(112̄0) AuInTe₂ surface in P3m1, 9.1 Å film / PBE+D3(BJ) / valence band maximum below the vacuum level: 5.05 eV
CoCu₂, (001)-oriented film, about 11 Å thick, with Ni for the outermost Cu / GGA-PBEsol / vacuum work function: 4.79 eV
Si₄Ge₃C in P4̄3m / GGA-PBE / density of states within about 0.4 eV of the Fermi energy: 0.098 states/eV per atom
Re₂Ru₃Pd₃ in P1̄, substitutional iron on the ruthenium site (FeRu) (next to 5 Pd, 3 Re and 4 Ru), 1 in 12 / r²SCAN / density of states within about 0.4 eV of the Fermi energy: 1.017 states/eV per atom / spin polarization ratio near the Fermi energy: -0.68 % / M_tot per cell: 2.18 μB / largest local magnetic moment (spin contribution): 3.089 μB
(100) YSc₂InN₄ surface in I4/mmm, 11.6 Å film / GGA-PBEsol / mean nearest-neighbour distance: 2.245 Å / height difference between the highest and lowest nuclei in the film: 9.447 Å / smallest interatomic separation: 2.169 Å
In4AlSb5 in R3m, (11-20) surface, 9.1 Å film / vdW-DF2 (remark: doubtful: it includes the strain energy of another functional's geometry) / surface energy γ: 0.34 J/m²
Ge₃N₄ in I4̄3d / GGA-PBEsol / computed E_gap: 1.85 eV
(010) WGeSi surface in Fmm2, 20.9 Å film / r²SCAN / vacuum work function: 4.36 eV